Calculated properties

Ac$_2$Br$_2$SSe in P$\bar{4}$m2, no. 115 by r²SCAN+D3(BJ) → calculated energy band gap 3.32 eV